Calculated properties

LDA predicts that gamma′-Pt3Al (+0.8% (110) biaxial strain) has a volume of 14.4 Å³/atom.
HSE gives CsIBr in Cm, No. 8 (100% unlike-species pairs, Cm ordering) a volume of 55.2 Å³/atom.
rVV10 predicts that krypton in Fm-3m, No. 225 (+1% (111) biaxial strain) has a volume of 42.8 Å³/atom.
r²SCAN predicts that Ta3Si4Ge2 in C2, No. 5 has a volume of 15.0 Å³/atom.
r²SCAN predicts that Sr3SnTe4 in Pmm2, No. 25 (-1% uniaxial deformation along [001]) has a volume of 36.7 Å³/atom.
HSE predicts that MgCdTe2 in Amm2 (+2% uniaxial strain along [010]) has a volume of 35.5 Å³/atom.
GGA-PBEsol gives LaZnPO in R-3m, No. 166 a volume of 17.9 Å³/atom.
r²SCAN gives Cs3H2F in Immm, No. 71 a volume of 30.2 Å³/atom.
LDA predicts that PbSn2ZnS4 in P2/m has a volume of 21.9 Å³/atom.
r²SCAN predicts that Mg2SiS4 in P-3m1, No. 164 has a volume of 19.9 Å³/atom.
r²SCAN gives ordered In0.5Ga0.5As in Imma, No. 74 a volume of 21.0 Å³/atom.
PET-OMat-S (machine-learned potential) gives LiRhSe2 in P-3m1, No. 164 (pressure: 4 GPa) a volume of 17.1 Å³/atom.
HSE predicts that Mg2SbAs3 in Cmc21 has a volume of 27.5 Å³/atom.
EAM (force field) predicts that Zr5Cu3 in P4/mmm, No. 123 has a volume of 19.0 Å³/atom.
r²SCAN predicts that Hf2Ni3CuGa2 in P3m1, No. 156 (-0.75% uniaxial deformation along [0001]) has a volume of 14.2 Å³/atom.
GGA-PBEsol gives lanthanum fluoride selenide in P63/mmc, No. 194 (+1% (0001) biaxial strain) a volume of 20.7 Å³/atom.